First-principles data

Formula, Space group, Method, Mean atomic volume [Å^3/atom]
ordered Zn0.25Cd0.75O, P-43m, PBE, 15.6